With OFR2, we obtain for tetragonal CaNbP (No. 129) a formation energy of -0.9 eV per atom. With HSE06, we obtain for trigonal CaMg5P4 (No. 164) (+2.4% (0001) biaxial strain, out-of-plane dimension fixed) (remark: without LO-TO splitting) a highest zone-center phonon of 348 cm⁻¹.